ordered AlSe0.5S0.5 in R3m; PBE+D3(BJ); electron effective mass: 0.47 mₑ
Sr3CdF8 in C2/m; PBE+D3; electron effective mass: 0.67 mₑ
ordered Ge0.125Si0.875C in P3m1; WC; electron effective mass: 0.36 mₑ
ordered Si1.5Ge1.5N4 in Pm; LDA; electron effective mass: 0.44 mₑ
ordered Ge0.5Si0.5O2 in P21, +2% uniaxial strain along [100]; PBE; electron effective mass: 0.59 mₑ
Al3B5N8 in Pmm2; rev-vdW-DF2; electron effective mass: 0.66 mₑ
rhombohedral NbKO3 in R3m; PBEsol; electron effective mass: 0.65 mₑ
Bi2FeAlO6 in R3; SCAN (remark: not the ground state); electron effective mass: 4.00 mₑ